Calculations on rutile TiO2 with 1 B for Ti and 1 F for O in 16 formula units (lowest arrangement found, stress-free, space group P1, the ideal rutile cell's axes a ≤ b, single domain at 0 K and fixed strain) with r2SCAN+rVV10 with PBEsol's Born charges and ε∞ (remark: this method missed its lab check; the rutile cell can't hold a distortion that may lower it; the cell is polar, so this may be a frozen ferroelectric's response; undoped rutile TiO2 comes out much too soft) yield a static relative permittivity εr (lowest principal value) of 105, an intermediate principal static dielectric constant of 117 and a maximum principal static relative permittivity of 167.
Calculations on rutile-type TiO2 with 2 substitutional In on the Ti sublattice and 1 vacancy on the O sublattice per 24-formula-unit cell (lowest-energy arrangement identified, unstressed, P1, a ≤ b in the ideal rutile setting, single-domain constant-strain response at 0 K) with DFT (LDA) (remark: the same calculation in r2SCAN+rVV10 missed its lab check; the rutile cell can't hold a distortion that may lower it; the cell is polar, so this may be a frozen ferroelectric's response; undoped rutile TiO2 comes out much too soft) yield a static relative permittivity εr (lowest principal value) of 96.1, an intermediate principal static dielectric constant of 197 and a maximum principal static relative permittivity of 287.